First-principles data

GdInS2 [R-3m] / HSE / ΔH_f: -1.50 eV atom⁻¹